r2SCAN+D3(BJ) predicts that rhombohedral CdPbAgNaCl6 (No. 146) (remark: doubtful: it includes the strain energy of another functional's geometry) has a ΔH_mix relative to Na2PbCdCl6 (R3) and Ag2PbCdCl6 (R3) of 0.795 meV/atom.